First-principles data

compound  symmetry  system  theory  result  experiment
potassium zinc beryllium fluoride KZnBe$_{3}$F$_{9}$  P$\bar{6}$c2  -  r²SCAN+rVV10  density 2.83 g/cm³; energy above competing phases -6 meV/atom; cohesive energy 4.89 eV/atom  -
Ba-Hg-Sn compound BaHgSn  P6$_{3}$/mmc  -  r²SCAN+rVV10  density 7.58 g/cm³; energy above competing phases -26 meV/atom; cohesive energy 2.86 eV/atom; states at Fermi level 0.08 per eV per atom  -
Y4Pt3Ga  Pmm2  -  r2SCAN  density 9.33 g/cm³; energy above competing phases 17 meV/atom; states at Fermi level 0.66 per eV per atom  -
ordered GaTe$_{0.5}$Se$_{0.5}$  P$\bar{6}$m2  -  r²SCAN+rVV10  density 5.25 g/cm³; energy above competing phases 32 meV/atom; cohesive energy 3.33 eV/atom  -
Sr-Ga-Al compound SrGa$_{2}$Al$_{2}$  I4/mmm  -  r2SCAN  density 4.46 g/cm³; energy above competing phases -34 meV/atom; cohesive energy 3.37 eV/atom; states at Fermi level 0.27 per eV per atom  -
Ca$_{7}$Ge$_{3}$N$_{2}$  C2/m  -  r2SCAN  density 3.26 g/cm³; energy above competing phases -12 meV/atom; cohesive energy 3.84 eV/atom; states at Fermi level 0.24 per eV per atom  -
Mn2Pt5Ga  Cmmm  -  r2SCAN  density 16.10 g/cm³; energy above competing phases -31 meV/atom; cohesive energy 5.36 eV/atom; states at Fermi level 0.28 per eV per atom  -
half-Heusler TaFeSb  -  -  r2SCAN  density 11.51 g/cm³; energy above competing phases -55 meV/atom; cohesive energy 5.24 eV/atom  -
terbium titanium silicide TbTiSi  P4/nmm  -  r2SCAN  density 6.26 g/cm³; energy above competing phases -33 meV/atom; states at Fermi level 0.41 per eV per atom  -
Y5S6  C2/m  -  r²SCAN+rVV10  density 4.26 g/cm³; energy above competing phases -9 meV/atom; cohesive energy 6.05 eV/atom; states at Fermi level 0.36 per eV per atom  -
ordered Mg$_{0.5}$Hg$_{0.5}$Te  P$\bar{4}$m2  -  r²SCAN+rVV10  density 5.86 g/cm³; energy above competing phases 15 meV/atom; cohesive energy 2.47 eV/atom  -
B1 LaP  -  -  r2SCAN  density 5.04 g/cm³; energy above competing phases -236 meV/atom; cohesive energy 5.49 eV/atom  density 5.22 g/cm³, cohesive energy 1050 kJ/mol (heats of formation)
ZrTaC2  P4/mmm  -  r2SCAN  density 10.27 g/cm³; energy above competing phases 49 meV/atom; cohesive energy 8.07 eV/atom; states at Fermi level 0.27 per eV per atom  -
cerium thorium oxide Ce$_{3}$Th$_{4}$O$_{14}$  C2/m  -  r2SCAN  density 8.80 g/cm³; energy above competing phases 8 meV/atom; cohesive energy 7.58 eV/atom  -
hexagonal InGaO$_{3}$  -  spin-paired calculation  r2SCAN  density 6.71 g/cm³; cohesive energy 4.72 eV/atom  -
PrSbTe  P4/nmm  -  r²SCAN+rVV10  density 7.15 g/cm³; energy above competing phases -109 meV/atom; states at Fermi level 0.18 per eV per atom  -
brookite TiO$_{2}$  -  -  r2SCAN  density 4.13 g/cm³; energy above competing phases -147 meV/atom; cohesive energy 6.76 eV/atom  density 4.14 g/cm³ (brookite, specific gravity of mineral); TiO2 (phase not stated): cohesive energy 456 kcal/mol (total bonding energy per mole of formula units)
inverse spinel FeGa$_{2}$O$_{4}$  Imma  -  r2SCAN  density 5.92 g/cm³; energy above competing phases 57 meV/atom; cohesive energy 4.94 eV/atom  -
titanium germanide Ti$_{3}$Ge  Cmcm  -  r2SCAN  density 5.60 g/cm³; energy above competing phases 47 meV/atom; cohesive energy 4.94 eV/atom; states at Fermi level 0.48 per eV per atom  -
ordered Cd$_{0.75}$Zn$_{0.25}$Se  I$\bar{4}$2m  -  r²SCAN+rVV10  density 5.57 g/cm³; energy above competing phases 5 meV/atom; cohesive energy 2.81 eV/atom  -
Rb3In2As2  Immm  -  r²SCAN+rVV10  density 4.22 g/cm³; energy above competing phases 43 meV/atom; cohesive energy 2.48 eV/atom; states at Fermi level 0.34 per eV per atom  -
HfOS  P213  -  r2SCAN  density 8.21 g/cm³; energy above competing phases -4 meV/atom; cohesive energy 6.86 eV/atom  -
La-Zn-Sn compound La$_{3}$ZnSn$_{2}$  Cmcm  -  r²SCAN+rVV10  density 6.51 g/cm³; energy above competing phases 65 meV/atom; cohesive energy 4.30 eV/atom; states at Fermi level 0.54 per eV per atom  -
lithium thallium fluoride LiTl$_{4}$F$_{5}$  I4/m  -  r²SCAN+rVV10  density 8.78 g/cm³; energy above competing phases 5 meV/atom; cohesive energy 3.69 eV/atom  -
potassium silver arsenide K$_{3}$Ag$_{3}$As$_{2}$  R$\bar{3}$m  -  r²SCAN+rVV10  density 4.58 g/cm³; energy above competing phases -32 meV/atom; cohesive energy 2.72 eV/atom  -
YCCl  C2/m  -  rev-vdW-DF2  density 3.86 g/cm³; energy above competing phases 17 meV/atom; states at Fermi level 0.27 per eV per atom  -
tantalum arsenide Ta$_{5}$As$_{4}$  I4/m  -  r2SCAN  density 12.00 g/cm³; energy above competing phases -13 meV/atom; cohesive energy 6.29 eV/atom; states at Fermi level 0.29 per eV per atom  -
Ti-V-In compound Ti$_{2}$VIn  P4/mmm  -  r2SCAN  density 6.24 g/cm³; energy above competing phases -21 meV/atom; cohesive energy 4.30 eV/atom; states at Fermi level 0.67 per eV per atom  -
SrTeO$_{4}$  Pbcn  -  r²SCAN+rVV10  density 5.07 g/cm³; energy above competing phases -90 meV/atom; cohesive energy 4.66 eV/atom  -
Zr-Al compound Zr$_{4}$Al$_{5}$  I4/mmm  -  r2SCAN  density 4.85 g/cm³; energy above competing phases 106 meV/atom; cohesive energy 4.98 eV/atom; states at Fermi level 0.65 per eV per atom  -
Y5Ti3N8  R-3m  -  r2SCAN  density 5.84 g/cm³; energy above competing phases 144 meV/atom; cohesive energy 6.37 eV/atom; states at Fermi level 0.29 per eV per atom  -
Sc$_{2}$GeSe$_{4}$  C2/m  -  r²SCAN+rVV10  density 4.71 g/cm³; energy above competing phases 74 meV/atom; cohesive energy 4.73 eV/atom  -